Simulation summary

Cs3NpSn2Te6 (C2/m)
functional: r2SCAN+rVV10
ΔH$_f$: -0.91 eV per atom

W$_2$AgYO$_8$ (P2/c, no. 13)
functional: DFT (r2SCAN)
ΔH$_f$: -2.45 eV per atom

C10H6N2O4Se2 (P21/c)
functional: r2SCAN+rVV10
ΔH$_f$: -0.22 eV per atom

AcCm3N4 (Amm2)
functional: DFT (r2SCAN)
ΔH$_f$: -1.45 eV per atom